Computed values

1. Co5Pt7 in Cm, neutral Pt-on-Co antisite (site 3 of 5), 36-atom cell, Pt-rich: MACE-MPA-0 (machine-learned potential) E_f -0.14 eV